First-principles data

With PBEsol, we obtain for Mo_C in diamond (C) (charge state +2, Mo relaxed off-center) (remark: from a small supercell, whose images affect the defect strongly) a distance from Mo to C (the 3 nearest C among the neighbors of Mo and of its starting site) of 1.81 Å, a stretching force constant between Mo and C (the 3 nearest C among the neighbors of Mo and of its starting site) of 35.1 eV/Å², a distance from Mo to C (the 4th nearest C among the neighbors of Mo and of its starting site) of 2.11 Å and a stretching force constant between Mo and C (the 4th nearest C among the neighbors of Mo and of its starting site) of 9.9 eV/Å².